pristine GaN (101̄0) facet, surface Ga atom (bonded to 3 N, and to O of the adsorbate; level with the adsorbate-free surface's top heavy atom) beside intact adsorbed W(CO)6, coverage 1.01 per nm² by r²SCAN+rVV10 (remark: at best metastable, as a reacted form is lower) -> shortest Ga–N bond 1.86 angstrom, longest Ga–N bond 1.94 angstrom, substrate–adsorbate bond distance d(Ga–O) 2.05 angstrom